Calculated properties

Task: estimate the r2SCAN on r2SCAN+rVV10 geometries result for a C atom (in CH3; bonded to 3 H, and to Zn of the surface) of the adsorbed product of the step InMe3 → InMe2* + Me* on pristine wurtzite ZnO(10-10) (coverage 0.75 per nm²) (remark: the product may have lower forms).
Answer: Q_Bader of C (ground state) -0.29 e, q_Bader(C) with the core hole (hole charge included) -1.16 e and ΔN_Bader of the adsorbate (core-hole state minus ground state, overestimates charge transfer) 0.39

Task: estimate the r2SCAN on HSE06 geometries result for strontium on the gallium site (SrGa) in gallium mononitride (charge +1, spin 1, about Cs symmetry, nucleus: Ga with 4 N at 1.93 to 1.95 Å, 4.64 Å from the atom with the most spin, mean of 2 alike).
Answer: ⁶⁹Ga quadrupolar coupling constant C_Q -5.47 MHz and net spin within the atom's Voronoi cell 0.004 electrons

Task: estimate the HSE06 on r2SCAN geometries result for an In atom (bonded to 6 O at 2.09 to 2.31 Å) (the lower in coupling of 2 such) in amorphous phase of In-Ga-Zn-O with 10:1:1 cation stoichiometry (defect-free, quenched sample 5) (remark: such values missed their lab check, which had only other elements; a learned potential made the glass).
Answer: ¹¹⁵In NQCC (C_Q) -181 MHz

Q: What does PBEsol ΔSCF on r2SCAN+rVV10 geometries give for a Cl atom (in Cl3Zr; bonded to Zr) of the adsorbed product of the step ZrCl4 → ZrCl3* + Cl* on pristine monoclinic HfO2(-111) (coverage 0.76 per nm²) (remark: not checked against measurements; the product may have lower forms)?
A: The Cl 2p3/2 core-level shift (CLS) from the line of Cl bound to Zr in gas-phase ZrCl4 is -2.05 eV.

Q: What does DFT (PBEsol) give for the band of the antisymmetric C-H stretch of CH3 bonded to three Mo (one mode per cell) at the reacting site after the step AlMe2(OiPr) → AlMe(OiPr)* + Me* on bare Mo(110) surface (1.1 nm² cell) (remark: such values missed their lab check in r2SCAN+rVV10; the product may have lower forms)?
A: The harmonic wavenumber is 2646 cm⁻¹.

Task: estimate the PBEsol on HSE06 geometries result for zinc on the magnesium site (ZnMg) in magnesium monoxide (charge +1, spin 1/2, about D2h symmetry, nucleus: Mg with 6 O at 2.07 to 2.13 Å, 2.13 Å from the atom with the most spin, mean of 4 alike) (remark: not a gapped ground state in this method; the sign means little, as η is near 1).
Answer: ²⁵Mg nuclear quadrupole coupling constant 0.75 MHz

Q: What does RPBE on r2SCAN geometries give for Ga_Ta substitutional defect in amorphous TaB2 (mean over sites) (remark: not checked against measurements; a learned potential made the glass; only 1 site gave a value; sites were chosen for an easy hop of the host's atom)?
A: The activation energy of the vacancy hop relative to that of Ta itself (difference in barriers minus vacancy binding) is -2.00 eV.

Task: estimate the RPBE on r2SCAN geometries result for iridium diffusion by exchange with a vacancy in columbium in Im-3m (on Nb's site, paired with a vacancy of Nb) (remark: not checked against measurements).
Answer: activation energy for migration in three dimensions 1.79 eV, maximum saddle-point energy of the dopant-moving jumps, with the lowest dopant–vacancy pair as zero 1.79 eV and solute–vacancy binding energy (positive = attractive) 0.25 eV

Task: estimate the RPBE ΔSCF on r2SCAN+rVV10 geometries result for a surface Pd atom (bonded to H and 9 Pd; level with the adsorbate-free surface's top heavy atom; one of 2 alike) beside reacted SiH(NMe2)3 (split into C6H18N3Si (on Pd) and H (on Pd)) on pristine Pd(111) (coverage 0.95 per nm²) (remark: its lab check passed, but had no case like this; other products may be lower).
Answer: Pd 3d5/2 core-level binding energy relative to E_F (calibrated against one experimental peak) 335.09 eV and Pd 3d5/2 core-level shift with respect to the substrate line 0.01 eV

Q: What does r2SCAN + transition-state theory with a kT/h prefactor give for a dangling bond of Si3≡Si• type near the Si(001)/SiO2 interface (model 3) (0.8 Å into the Si from interface 2, total charge 0, reaction: Si• + HF → Si-F + H) (remark: one path at one site in one model; the released atom ends up bonded, not free; the products have a lower arrangement; not checked against measurements)?
A: The log10(k_rev/s⁻¹) with zero-point energy correction at 125 °C is -4.1 and the log10(k_rev/s⁻¹) with zero-point energy correction at 400 °C is 3.1.

Task: estimate the RPBE//rev-vdW-DF2 result for the reaction Si2H6* → 2 SiH3* on Si-terminated tetragonal MoSi2(112) precovered with 4.0 N(CH3)2 per nm² (1.24 nm² cell) (remark: the barrier may be too high, as the path starts above the reactants' lowest state).
Answer: E_TS relative to the gas-phase reactant 2.74 eV and transition-state energy relative to that on the clean surface, both referenced to the gas phase 1.79 eV

Task: estimate the RPBE//r2SCAN+rVV10 result for the reaction Zr(DME)* + 4 F* → Zr vacancy + ZrF4(DME)(g) (DME = 1,2-dimethoxyethane) at a top Zr atom (originally bonded to 6 F) on β-ZrF4 (100) surface (1.54 nm² cell) (remark: not checked against measurements).
Answer: energy to desorb the etch product -0.05 eV

Task: estimate the r2SCAN+rVV10 result for wurtzite-type GaN with zinc substituted on 8.33% and hafnium on 8.33% of the cation sites ((0001) film at -2% biaxial strain, one quasi-random Ga40Zn4Hf4N48 cell).
Answer: Q_Bader(Hf), mean 2.31 e and Q_Bader(N), mean -1.68 e

Task: estimate the vdW-DF2 result for O2/Re(0001), clean surface (coverage 0.95 per nm², intact) (remark: at best metastable, as a reacted form is lower in r2SCAN+rVV10).
Answer: min. d(O–Re), adsorbate O to surface Re 1.83 Å

Q: What does ωB97M-V//ωB97X-D3(BJ) give for the gas-phase silylation Zr(N(CH3)2)4 + Si2H6 → Zr(N(CH3)2)3(SiH3) + SiH3N(CH3)2?
A: The ratio of the Eckart tunneling-corrected to the uncorrected rate constant for the highest TS at 100 °C is 1, the ratio of the Eckart tunneling-corrected to the uncorrected rate constant for the highest TS at 200 °C is 1, the ratio of the Eckart tunneling-corrected to the uncorrected rate constant for the highest TS at 300 °C is 1 and the ratio of the Eckart tunneling-corrected to the uncorrected rate constant for the highest TS at 400 °C is 1.

Q: What does r2SCAN+rVV10 give for the reaction La-O + HCl → La-Cl + H-O of one molecule with one La-O bond in non-crystalline LaAlO3 (at one 2.7 Å bond picked as typical, with the attacked La bonded to 7 O, and the leaving O to 2 Al and 2 La at angles of 77°, 92° and 134° to the bond) (remark: a learned potential made the glass; other bonds change too; the molecule falls apart with no barrier; the attacked bond doesn't fully break; includes a lasting rearrangement of the glass)?
A: The ZPE-corrected minus uncorrected reaction energy (both measured from the free gas and the empty glass) is 0.15 eV.

Task: estimate the DFT (r2SCAN) result for an O atom (bonded to 3 In and 1 Ga at 1.96 to 2.28 Å) in amorphous indium-gallium oxide (3:1 In:Ga) (defect-free, quenched sample 5) (remark: such values missed their lab check; a learned potential made the glass).
Answer: electric quadrupole coupling constant C_Q of the O-17 nucleus -2.71 MHz and quadrupolar asymmetry parameter η_Q 0.19

Q: What does HSE06-D3(BJ)//r2SCAN+rVV10 give for the reaction O-AlMe2* + tBuOH → O-AlMe(OtBu)* + CH4 (co-reactant's ligand exchange; following O-H* + AlMe3 → O-AlMe2* + CH4; the grafted Al is bonded to one O and one OH of the surface) on α-cristobalite SiO2(101) with 4.9 single silanols per nm² (1.63 nm² cell) (remark: r2SCAN+rVV10 missed its lab check on barriers)?
A: The activation energy from the adsorbed state is 0.90 eV, the E(TS) − E(separated reactants) is -0.25 eV and the ΔE‡_rev (adsorbed products → TS) is 1.17 eV.

Q: What does PBE0-D3(BJ) on r2SCAN+rVV10 geometries give for one NH3 molecule in amorphous As2Se3 (remark: not checked against measurements; a learned potential made the glass; in some cells one of the path's saddles is unconfirmed, so the barrier may be too low, or a lower path may be missing, or counted from a lower form of the glass)?
A: The activation energy for diffusion, from the most stable site to the top of the easiest path through the glass (median of 5 cells) is 1.09 eV.

Q: What does DD-r2SCAN give for gold on the gallium site (AuGa) in gallium monoarsenide (net spin 1 μB at charge -1 and 0 μB at charge -2) (remark: such values missed their lab check)?
A: The Franck–Condon shift d_FC in charge state -1, from the geometry of charge state -2 is 0.11 eV, the dimensionless Huang–Rhys coupling constant S for the defect relaxing in charge state -1 from its charge -2 geometry is 8.3, the ħω_eff, charge state q = -1, along the -1/-2 configuration coordinate is 12 meV, the Franck–Condon shift d_FC in charge state -2, from the geometry of charge state -1 is 0.12 eV, the dimensionless Huang–Rhys coupling constant S for the defect relaxing in charge state -2 from its charge -1 geometry is 8.5 and the ħω_eff, charge state q = -2, along the -1/-2 configuration coordinate is 13 meV.

Task: estimate the ωB97X-D3(BJ) result for gaseous ScCl2(NMe2)⁻ (doublet, anion of: dichloro(dimethylamido)scandium).
Answer: central atom–ligand distance d(Sc–Cl) 2.419 Å, Sc–N distance 2.041 Å, θ_Cl-Sc-Cl 128 deg and Cl–Sc–N angle 116 deg

Q: What does binary-encounter-Bethe (BEB) theory on Hartree-Fock orbitals with an ωB97M-V threshold give for gaseous ScH(tBu)2 (name: bis(tert-butyl)hydridoscandium) (remark: not checked against measurements)?
A: The 50 eV total electron ionisation (EI) cross-section is 24.7 Å², the 70 eV total electron ionisation (EI) cross-section is 26.0 Å², the 100 eV total electron ionisation (EI) cross-section is 25.2 Å², the 200 eV total electron ionisation (EI) cross-section is 19.8 Å², the 500 eV total electron ionisation (EI) cross-section is 11.5 Å² and the 1000 eV total electron ionisation (EI) cross-section is 6.96 Å².

Task: estimate the optB86b-vdW on r2SCAN geometries result for germanium on the nitrogen site (GeN) in niobium(III) nitride in P-6m2 (rich limits set by the pure elements or spontaneous vacancies, ignoring other compounds) (remark: not checked against measurements).
Answer: heat of solution of bulk germanium at the Nb-rich limit 3.78 eV and heat of solution of bulk germanium at the N-rich limit 6.45 eV

Task: estimate the RPBE on r2SCAN geometries result for a beryllium interstitial defect (Be_i) in trinickel silicide in Pm-3m (remark: not checked against measurements).
Answer: dissolution energy of Be, referenced to bulk Be 1.94 eV